{"formula": "In3GaAl2N6 (indium gallium aluminum nitride)", "sg": "P3m1, trigonal", "case": "neutral nitrogen vacancy (V_N) (site 2 of 6), 36-site supercell", "xc": "PBEsol", "average outward relaxation of the first-neighbor shell around the defect [angstrom]": 0.082, "max. displacement of host atoms [angstrom]": 0.345}
{"formula": "LiAuS", "sg": "Fddd", "case": "neutral S vacancy, 24-atom cell", "xc": "PBE", "average outward relaxation of the first-neighbor shell around the defect [angstrom]": -0.053, "max. displacement of host atoms [angstrom]": 0.501}
{"formula": "Hf2CSn MAX phase", "sg": "P63/mmc, hexagonal", "case": "neutral hafnium vacancy (V_Hf), 32-site supercell", "xc": "PBE", "average outward relaxation of the first-neighbor shell around the defect [angstrom]": 0.100, "max. displacement of host atoms [angstrom]": 0.100}
{"formula": "Pt-Ga-Sn compound Pt6GaSn", "sg": "P4/mmm, tetragonal", "case": "neutral tin vacancy (V_Sn), 32-site supercell", "xc": "PBE", "average outward relaxation of the first-neighbor shell around the defect [angstrom]": -0.053, "max. displacement of host atoms [angstrom]": 0.055}
{"formula": "ordered In0.2Al0.8N", "sg": "R3m, rhombohedral", "case": "neutral nitrogen vacancy (V_N) (site 1 of 5), 40-site supercell", "xc": "PBEsol", "average outward relaxation of the first-neighbor shell around the defect [angstrom]": -0.073, "max. displacement of host atoms [angstrom]": 0.154}
{"formula": "Ru-Al compound RuAl2", "sg": "I4/mmm, tetragonal", "case": "neutral aluminum-on-ruthenium antisite defect (Al_Ru), 27-site supercell", "xc": "PBE", "average outward relaxation of the first-neighbor shell around the defect [angstrom]": 0.025, "max. displacement of host atoms [angstrom]": 0.052}
{"formula": "Si2CGe", "sg": "R3m", "case": "neutral Ge-on-C antisite (site 1 of 2), 32-atom cell", "xc": "LDA", "average outward relaxation of the first-neighbor shell around the defect [angstrom]": 0.289, "max. displacement of host atoms [angstrom]": 0.576}
{"formula": "ordered Ge0.125Si0.875", "sg": "P-43m, cubic", "case": "neutral silicon vacancy (V_Si) (next to 4 Si), 32-site supercell", "xc": "PBE", "average outward relaxation of the first-neighbor shell around the defect [angstrom]": -0.291, "max. displacement of host atoms [angstrom]": 0.449}
{"formula": "Ge2Si", "sg": "C2/m, monoclinic", "case": "neutral silicon vacancy (V_Si), biaxial ε∥ = +0.5% in (001) ({311} in cubic indices), 36 atoms/cell", "xc": "PBEsol", "average outward relaxation of the first-neighbor shell around the defect [angstrom]": -0.259, "max. displacement of host atoms [angstrom]": 0.319}
{"formula": "AlPb2TaO6 (aluminum lead tantalum oxide)", "sg": "Pmm2, orthorhombic", "case": "neutral oxygen vacancy (V_O) (site 2 of 5), 40-site supercell", "xc": "PBEsol", "average outward relaxation of the first-neighbor shell around the defect [angstrom]": 0.203, "max. displacement of host atoms [angstrom]": 0.203}
{"formula": "Li4Pt3Pd3B2 (lithium platinum palladium boride)", "sg": "P21, monoclinic", "case": "neutral boron vacancy (V_B) (site 1 of 2), 24-site supercell", "xc": "PBEsol", "average outward relaxation of the first-neighbor shell around the defect [angstrom]": -0.097, "max. displacement of host atoms [angstrom]": 0.316}
{"formula": "Nb4CP3", "sg": "P3m1, trigonal", "case": "neutral niobium vacancy (V_Nb) (site 6 of 8), 48-site supercell", "xc": "r2SCAN", "average outward relaxation of the first-neighbor shell around the defect [angstrom]": -0.187, "max. displacement of host atoms [angstrom]": 0.218}
{"formula": "ordered Mg0.5Zn0.5O", "sg": "C2/m, monoclinic", "case": "neutral oxygen vacancy (V_O) (next to 4 Mg and 2 Zn), 24-site supercell", "xc": "r2SCAN", "average outward relaxation of the first-neighbor shell around the defect [angstrom]": -0.038, "max. displacement of host atoms [angstrom]": 0.430}
{"formula": "Rb2MoAgCl6 (rubidium molybdenum silver chloride)", "sg": "Fm-3m, cubic", "case": "neutral molybdenum-on-chlorine antisite defect (Mo_Cl), 30-site supercell", "xc": "PBEsol", "remark": "doubtful", "average outward relaxation of the first-neighbor shell around the defect [angstrom]": -0.107, "max. displacement of host atoms [angstrom]": 0.383}
{"formula": "MgHg2N2 (magnesium mercury nitride)", "sg": "P-3m1, trigonal", "case": "neutral nitrogen vacancy (V_N), 35-site supercell", "xc": "r2SCAN", "average outward relaxation of the first-neighbor shell around the defect [angstrom]": 0.001, "max. displacement of host atoms [angstrom]": 0.234}
{"formula": "gray As", "sg": "R-3m, rhombohedral", "case": "neutral monovacancy (V_As), 32-site supercell", "xc": "PBEsol", "average outward relaxation of the first-neighbor shell around the defect [angstrom]": -0.121, "max. displacement of host atoms [angstrom]": 0.121}
{"formula": "TaSi2C3", "sg": "P3m1, trigonal", "case": "neutral tantalum vacancy (V_Ta) (site 1 of 2), 48-site supercell", "xc": "r2SCAN", "average outward relaxation of the first-neighbor shell around the defect [angstrom]": 0.089, "max. displacement of host atoms [angstrom]": 0.219}
{"formula": "ordered Hf0.5Ti0.5C", "sg": "R-3m, rhombohedral", "case": "neutral carbon vacancy (V_C), 28-site supercell", "xc": "PBE", "average outward relaxation of the first-neighbor shell around the defect [angstrom]": 0.095, "max. displacement of host atoms [angstrom]": 0.136}
{"formula": "ordered GeS0.5Se0.5", "sg": "Pmn21, orthorhombic", "case": "neutral sulfur-on-selenium antisite defect (S_Se), 32-site supercell", "xc": "rev-vdW-DF2", "average outward relaxation of the first-neighbor shell around the defect [angstrom]": -0.083, "max. displacement of host atoms [angstrom]": 0.086}
{"formula": "SnSi2C3", "sg": "P3m1, trigonal", "case": "neutral carbon-on-silicon antisite defect (C_Si) (site 2 of 2), 24-site supercell", "xc": "PBE", "average outward relaxation of the first-neighbor shell around the defect [angstrom]": -0.178, "max. displacement of host atoms [angstrom]": 0.221}
{"formula": "ordered MgGa0.5Al1.5O4", "sg": "R-3m, rhombohedral", "case": "neutral oxygen vacancy (V_O) (next to 3 Al and 1 Mg), 28-site supercell", "xc": "r2SCAN", "average outward relaxation of the first-neighbor shell around the defect [angstrom]": -0.036, "max. displacement of host atoms [angstrom]": 0.140}
{"formula": "ordered MgGe0.5Si0.5O3", "sg": "R3, rhombohedral", "case": "neutral magnesium-on-germanium antisite defect (Mg_Ge), 40-site supercell", "xc": "PBEsol", "average outward relaxation of the first-neighbor shell around the defect [angstrom]": 0.119, "max. displacement of host atoms [angstrom]": 0.165}
{"formula": "ordered Ge1.5Si1.5N4", "sg": "Pm, monoclinic", "case": "neutral nitrogen vacancy (V_N) (site 4 of 8), 28-site supercell", "xc": "PBEsol", "average outward relaxation of the first-neighbor shell around the defect [angstrom]": -0.099, "max. displacement of host atoms [angstrom]": 0.106}
{"formula": "ordered Ta0.5Nb0.5WSe4", "sg": "Pmm2, orthorhombic", "case": "neutral niobium-on-tungsten antisite defect (Nb_W) (site 1 of 2), 24-site supercell", "xc": "PBE+D3(BJ)", "average outward relaxation of the first-neighbor shell around the defect [angstrom]": 0.029, "max. displacement of host atoms [angstrom]": 0.029}